BaCaSeTe in R3m, No. 160 / DFT-PBEsol / harmonic mean of the directional hole effective masses 0.405 m_0
AcCd<sub>2</sub>BiO<sub>6</sub> in R3, No. 146, -3.6% biaxial (0001) strain at constant perpendicular cell length / DFT (r2SCAN) (remark: doubtful) / harmonic mean of the directional hole effective masses 2.750 m_0
GaAl4As5 in I-4m2, +1% uniaxial strain along [110] / vdW-DF / harmonic mean of the directional hole effective masses 0.242 m_0
C<sub>10</sub>H<sub>6</sub>F<sub>6</sub>N<sub>2</sub>O<sub>2</sub> in P-1, No. 2, at 6 GPa / rVV10 (remark: doubtful: the cell isn't fully relaxed) / harmonic mean of the directional hole effective masses 2.530 m_0